Computed values

crystal; symmetry; functional; Debye temperature from elastic wave velocities [K]
orthorhombic TaAgS₃; No. 63; DFT (PBEsol); 301.3